Simulation summary

crystal	space group	case	theory	remark	result
MgPtAl	Pnma	neutral Al interstitial, 24-atom cell	vdW-DF-cx	-	near-Fermi-level density of states (DOS, window half-width ≈ 0.4 eV) 0.319 states/eV per atom
rubidium pentafluoroantimonate(III)	Cmcm	(001) face, 10.2 Å film	HISS+SOC	-	CBM depth below vacuum 1.38 eV
Ga2SnSrZn(100) surface	Imm2	4.5 Å film	HISS	-	calculated band gap 0.00 eV
CuPtSn2Zn3	P63/mmc	Bi dopant on a Sn site (Bi(Sn)), 1 in 12	HSE06	-	substitution energy E_sub 0.58 eV
As4Ga3In5Sb4	P1	neutral Sb monovacancy (V(Sb)) (site 4 of 4), 32-atom cell, from the pure elements	AM05	doubtful: it includes the strain energy of another functional's geometry	defect formation energy 1.93 eV
Ni4RhTa	F-43m	-	r2SCAN+rVV10	-	V/N 11.8 Å³ per atom
HfNi2Si2	I4/mmm	Mn substituting for Si, 1 in 10	PBEsol	-	substitution energy E_sub 2.63 eV
Ba6IrPtAu2	R3	neutral Pt interstitial, 30-atom cell, from the pure elements	SG4	doubtful: it includes the strain energy of another functional's geometry	defect formation energy -0.66 eV
ZrVGe	I4/mmm	(001) surface, 7.2 Å film	vdW-DF-C09	doubtful: it includes the strain energy of another functional's geometry	γ_surf 2.08 J/m2
akimotoite (magnesium metasilicate)	R-3	Mo dopant on a Mg site (Mo(Mg)), 1 in 8	r²SCAN	doubtful	max. atomic spin moment ms 1.274 μB
PdNiCuIn2	P3m1	-	MACE-MPA-0 (machine-learned potential)	-	C44 28.83 GPa; Poisson's ratio from the Hill-averaged bulk and shear moduli 0.338; longitudinal acoustic velocity (polycrystalline average) 4.046 km s⁻¹; aggregate shear-wave velocity VS 2.000 km s⁻¹; elastic Debye temperature θD 257.4 K
KMgCuS2	P-1	Bi substituting for S, 1 in 12	LDA+U	-	calculated widest band gap in the vicinity of the Fermi level 1.352 eV; calculated ε(lowest unoccupied) − ε(highest occupied) 0.197 eV
C3Nb5Ti	R3	neutral Nb monovacancy (V(Nb)) (site 3 of 3), 36-atom cell, from the pure elements	r2SCAN+D3(BJ)+SOC	doubtful: it includes the strain energy of another functional's geometry	defect formation energy 5.41 eV
Ge2NiPd	P21/m	-	HISS	-	calculated band gap 0.00 eV
NaAg4Cl5	I4/mmm	-	r²SCAN	-	conduction-band effective mass 0.31 mₑ
Cu2Se3Si(100) surface	Cmc21	17.2 Å film	r²SCAN	-	VBM depth below vacuum 4.91 eV
Al2Cu2IrPdTi2	P-4m2	-	r²SCAN	-	near-Fermi-level density of states (DOS, window half-width ≈ 0.4 eV) 0.514 states/eV per atom
BaSrTe2	R3m	(11-20) surface, 7.0 Å film	TM	-	CBM depth below vacuum 2.34 eV
GaIn5P6	P3m1	neutral antisite Ga on the P sublattice (Ga(P)) (site 1 of 6), 36-atom cell, from the pure elements	PET-OMat-S+D3(BJ) (machine-learned potential)	-	defect formation energy 2.10 eV
GeMoPt2Si2	Pmc21	-	SevenNet-0 (machine-learned potential)	-	V/N 15.5 Å³ per atom
CaSc4NiO8	R3m	Cl substituting for O (next to 1 Ni and 3 Sc), 1 in 16	r2SCAN+rVV10	-	total spin magnetic moment of the cell 3 μB; max. atomic spin moment ms 1.664 μB
CsCl-type iron monosilicide	-	Bi dopant on a Si site (Bi(Si)), 1 in 16	r2SCAN+SOC	doubtful: the average over energy may be far from the value at the Fermi level itself, and can even change the other way	near-Fermi-level density of states (DOS, window half-width ≈ 0.4 eV) 0.647 states/eV per atom
CoFe3Mo	P1	-	EAM (force field)	-	bulk modulus B 183 GPa
RhCu2	P-3m1	-	HSE12s	-	near-Fermi-level density of states (DOS, window half-width ≈ 0.2 eV) 0.372 states/eV per atom; mean Fermi velocity ⟨vF⟩ 8.045 10⁵ m/s
Ge4NiPt3Sr2	P-4m2	-	HSE06	-	V/N 19.2 Å³ per atom
InNi3Sn2	Cmcm	-	SevenNet-l3i5 (machine-learned potential)	-	V/N 17.5 Å³ per atom
Al3CuPt4Sr2	P-4m2	Zn dopant on an Al site (Zn(Al)) (4-fold site), 1 in 12	LDA	-	near-Fermi-level density of states (DOS, window half-width ≈ 0.4 eV) 0.433 states/eV per atom
Sr4Pt2Pd	R-3m	-	PBEsol	-	V/N 27.3 Å³ per atom
Pt5Au	P4/mmm	(110) surface, 9.9 Å film	TM	doubtful	near-Fermi-level density of states (DOS, window half-width ≈ 0.2 eV) 1.477 states/eV per atom
BaLaPd2Sb2	P-3m1	P dopant on a Sb site (P(Sb)), 1 in 8	PBEsol	-	substitution energy E_sub -0.28 eV
stannite CdCu2SnTe4	-	-	B3LYP	doubtful	calculated widest band gap in the vicinity of the Fermi level 0.832 eV
Au2Pb3SnSr3	Cm	-	PBEsol	-	average nearest-neighbor distance around Sn (CN = 3) 2.939 Å; average nearest-neighbor distance around Pb (CN = 3) 2.907 Å